Computed values

Compound  Space group  Functional  Formation energy [eV per atom]
Pd₂Zn  I4/mmm, #139  r2SCAN  -0.5
BaCa2(AsO4)2  R-3  r2SCAN  -2.5